Simulation summary

r²SCAN run on Y3Zn4Sn2 in C2/m finished: bulk resistivity times mean free path along the axis where the product is largest = 54.1 ×10⁻¹⁶ Ω m²
r²SCAN run on La8Ag2Al in C2/m finished: bulk resistivity times mean free path along the axis where the product is largest = 30.9 ×10⁻¹⁶ Ω m²
r²SCAN run on VCr2C in Cmcm finished: bulk resistivity times mean free path along the axis where the product is largest = 15.8 ×10⁻¹⁶ Ω m²
r²SCAN run on LaPt2Cu in R-3m finished: bulk resistivity times mean free path along the axis where the product is largest = 23.6 ×10⁻¹⁶ Ω m²